Calculated properties

- monoclinic ZrO2 [P21/c], Ge on Zr's site next to Y on Zr's site, charge -1, atom: Y with 7 O at 2.17 to 2.40 Å, part of the defect: HSE06 ΔSCF on r2SCAN geometries (remark: such values missed their lab check, which had only other elements) Y 3d BE shift referenced to the yttrium-on-zirconium defect with charge -1 0.32 eV
- cubic Y2O3, complex of substitutional fluorine on the oxygen site and substitutional germanium on the yttrium site, charge 0, on the Y site with 6 O at 2.28 Å, atom: Y with 5 O at 2.23 to 2.32 Å and 1 F at 2.25 Å, 2.2 Å from the defect: r2SCAN ΔSCF (remark: such values missed their lab check, which had only other elements) Y 3d XPS chemical shift vs. the equivalent site in the defect-free crystal 0.23 eV, Y 3d core-level shift with respect to the site-averaged pristine bulk value 0.20 eV, Y 3d BE shift due to initial-state effects, relative to the same lattice site in the pristine bulk 0.19 eV, final-state contribution to the Y 3d core-level shift relative to the same site in the perfect crystal 0.04 eV